DFT results

* In-Ga-Zn oxide (amorphous, 4:1:1 metal atomic ratio), In atom (bonded to 5 O and 1 H; to 5 O without the defect; 2.07 Å from the defect) at interstitial H (charge -1; as H on metal; nearest metals Zn at 1.7 Å, In at 2.1 Å, Ga at 2.2 Å, In at 3.2 Å and In at 3.7 Å): r²SCAN (remark: not checked against measurements; a learned potential made the glass; usually not the lowest form at this charge; includes a lasting rearrangement of the glass; without the cell's charged background, about 0.2 eV higher per unit of positive charge; with the core hole its sign may differ) In 1s binding energy shift in the initial-state approximation, relative to the In mean in the pristine film 0.27 eV, initial-state ΔBE(In 1s) vs. the same atom without the defect 0.27 eV
* Ruddlesden-Popper Sr2TiO4 with 2 Pb for Sr in 4 formula units, lowest arrangement found, stress-free, space group P-1, the ideal Ruddlesden-Popper cell's axes a ≤ b: PBEsol (remark: the same calculation in r2SCAN+rVV10 missed its lab check) soft-mode frequency ωs in the a direction 90 1/cm, soft-mode frequency along the b axis 140 1/cm, frequency of the soft mode polarized along c 197 1/cm, ratio of the soft-mode dielectric strength to the ionic permittivity along a 0.14, fraction of the b-axis ionic permittivity due to the soft mode 0.15, Δε_soft/ε_ion along c 0.29
* amorphous indium-zinc oxide (1:2 In:Zn), In atom (bonded to 5 O at 2.09 to 2.22 Å), melt-quench model no. 1, without defects: LAK on r2SCAN geometries (remark: such values missed their lab check, which had only other elements; a learned potential made the glass; the sign means little, as η is near 1) C_Q(¹¹⁵In) 256 MHz
* CaC2-type yttrium dicarbide, r²SCAN geometry: r2SCAN with spin–orbit coupling + Boltzmann transport with a constant mean free path (remark: the same calculation in r2SCAN missed its lab check) Hall carrier density at 295 K from the absolute value of the average Hall coefficient 2.73 ×10²² cm⁻³, Hall mobility at 295 K normalized to a 1 nm mean free path 2.15 cm2/V·s
* reaction cyclo[C(CH2CH3)CHCH(O)CHCHCH]* → PhEt* + O* on Mo(111), PhEt: ethylbenzene: rev-vdW-DF2 (remark: this method missed its lab check) intrinsic activation energy of the surface step, from the adsorbed reactant 0.22 eV
* unsupported 6-cation-layer ZrO2 (110) slab cleaved from the tetragonal P42/nmc phase, indexing cell 3.6 Å × 3.6 Å × 5.2 Å, HF uptake of 2 per 26 Å² per side: r2SCAN+rVV10 (remark: not checked against measurements) (d_1,2 − d_bulk)/d_bulk for cation planes numbered from the surface (mean over both sides of the slab) 0.3 %, (d_2,3 − d_bulk)/d_bulk for cation planes numbered from the surface (mean over both sides of the slab) -0.2 %, (d_3,4 − d_bulk)/d_bulk for cation planes numbered from the surface (mean over both sides of the slab) 0.0 %
* In-Ga-Zn oxide (amorphous, 5:1:3 metal atomic ratio), O atom (bonded to 3 In; 3.06 Å from the defect) at an O vacancy (charge 0; the missing O was bonded to 3 In; nearest metals In at 2.0 Å, Zn at 2.2 Å, In at 2.4 Å, In at 2.5 Å and In at 2.9 Å): LAK on r2SCAN geometries (remark: such values missed their lab check; a learned potential made the glass; the structure isn't a minimum in HSE06; it may ionize in a larger cell) oxygen-17 quadrupolar coupling C_Q 3.46 MHz
* RuSi (space group Pm-3m), (111) surface, 16.8 Å slab, relaxed in the 1×1 cell, cut between atomic planes 0.84 Å apart, with Ru outermost on one side and Si on the other: r²SCAN electron work function (on the side cut with Ru outermost) 4.39 eV, electron work function (on the side cut with Si outermost) 5.04 eV